Computed values

the (100) ordered Ge0.5Si0.5O2 surface [#65] (12.3 Å film) was studied in HSE06@PBE, where its computed VBM–CBM gap equals 4.46 eV.